Calculated properties

ωB97M-V//r2SCAN+rVV10 predicts that the reaction [CH3O3S]* + Hf(NMe2)4 → NMe2* + [CH3O3S]Hf(NMe2)3 (Hf(NMe2)4 = tetrakis(dimethylamido)hafnium) at a full inhibitor layer of methanesulfonic acid (bound by MeSO3H + OH* → CH3SO3* + H2O; 3.4 per nm²), less one molecule per cell, on amorphous SiO₂ with 4.1×10¹⁴ OH/cm² (surface cell area 1.45 nm²) (remark: not checked against measurements; one patch of a glass that a learned potential made; the separated products may be too high; the slab has a lower form) has an overall reaction energy, separated reactants to separated products of -0.73 eV.